DFT results

rev-vdW-DF2 gives the surface reaction CHCHCHCHC_ads → CHCHCH_ads + CHC_ads at the Al/Ni-terminated (110) surface of NiAl (remark: not checked against measurements) a reaction energy with each species adsorbed separately of 0.59 eV. HSE06-D3(BJ)//r2SCAN+rVV10 predicts that the reaction SiH2* → SiH* + H* (decomposition of an adsorbed fragment; the group's H moves to a surface Ge atom that is two bonds from its site) bridging the two atoms of one dimer (Ge and Ge) on otherwise clean Ge(001)-2×1 with an in-plane strain of −3.0% (2.41 nm² supercell) (remark: not checked against measurements; the surface rearranged as it relaxed) has a ΔE_rxn of 0.51 eV.